DFT results

r2SCAN run on ordered ZnSe0.5Te0.5 (P1), iodine at the selenium position (site 1 of 2), 1 out of 8 finished: theoretical largest energy gap near the Fermi level = 1.569 eV, theoretical energy gap between occupied and unoccupied states = 0.000 eV [experiment: undoped ZnSe0.5Te0.5 (alloy, F-43m): band gap = 2.12 eV]
LDA run on Mg2C3(1 0 0) (C2/m), film thickness 14.0 Å finished: theoretical band gap Eg = 0.75 eV
PBEsol run on In3Ni7(1 0 0) (C2/m), film thickness 13.0 Å finished: specific surface energy = 1.58 J/m2
HSEsol run on SnIn5(10-10) (R32), film thickness 4.9 Å finished: theoretical band gap Eg = 0.00 eV
HSE06 run on Al7La6(10-11) (R-3m), film thickness 5.0 Å finished: mean density of states in a window of roughly ±0.2 eV centred on EF = 0.604 states/eV per atom
r2SCAN run on Mg8Si3GeO16 (Pm) finished: hole effective mass (harmonic mean over directions) = 2.182 mₑ, mixing energy relative to Mg2SiO4 and Mg2GeO4 in the Pnma structure = 2.691 meV atom⁻¹
TM run on stannite ZnCu2GeTe4, rhodium at the germanium position, 1 out of 5 (remark: doubtful: it includes the strain energy of another functional's geometry) finished: energy of substitution = 0.90 eV
PBEsol run on CoTiSi (P-62m), magnesium at the titanium position, 16.7% Mg-doped finished: mean density of states in a window of roughly ±0.4 eV centred on EF = 0.685 states/eV per atom
DD-RSH-CAM run on c-BN, platinum at the boron position, 1 out of 27 (remark: doubtful: the moment doesn't fit the electron count, so bands are partly filled on this k-mesh) finished: theoretical largest energy gap near the Fermi level = 1.942 eV, theoretical energy gap between occupied and unoccupied states = 0.000 eV, net spin magnetic moment per cell = 1.25 μB, highest spin moment of any atom = 0.646 μB [experiment: undoped BN (zincblende, F-43m): band gap = 6.4 eV (300 K)]
PBEsol run on Zn2Pt7Sr3 (C2/m), nickel at the zinc position, 1 out of 6 finished: mean density of states in a window of roughly ±0.4 eV centred on EF = 0.533 states/eV per atom
r2SCAN run on ZnK4Sb2(10-10) (R-3m), film thickness 8.6 Å finished: theoretical min. direct gap = 0.771 eV
vdW-DF-C09 run on zinc-blende ZnS (F-43m), Pd substituting for Zn, 1 in 16 finished: net spin magnetic moment per cell = 2 μB, highest spin moment of any atom = 0.853 μB